Calculated properties

compound & symmetry & theory & Bader volume averaged over Rh sites [Å³] & Bader volume averaged over Ir sites [Å³] & Bader volume averaged over Pt sites [Å³] \\
\hline
RhIrPt$_{2}$ & #99 & r2SCAN & 13.1 & 14.5 & 15.5 \\